Computed values

r²SCAN run on TaAu5 (Amm2) finished: Debye temperature from elastic wave velocities = 177.7 K
MACE-MPA-0 (machine-learned potential) run on GaAl2B2N5 (Imm2) finished: Debye temperature from elastic wave velocities = 900.2 K
SevenNet-0 (machine-learned potential) run on PdNiSi2 (P21/m) finished: Debye temperature from elastic wave velocities = 325.3 K
PET-MAD-S 1.6 (machine-learned potential) run on ordered Rb0.5K0.5ClF6 (R-3) finished: Debye temperature from elastic wave velocities = 252.8 K
SevenNet-0 (machine-learned potential) run on Ta3Ir5 (Pbam) finished: Debye temperature from elastic wave velocities = 167.5 K
SevenNet-l3i5 (machine-learned potential) run on AgPd5Cd2 (I4/mmm) finished: Debye temperature from elastic wave velocities = 245.4 K
HSE run on ordered Ba0.25Sr0.75Po (Pm-3m) finished: Debye temperature from elastic wave velocities = 163.3 K
PET-MAD-S 1.6 (machine-learned potential) run on Li3Ag2Cu (Amm2) finished: Debye temperature from elastic wave velocities = 269.3 K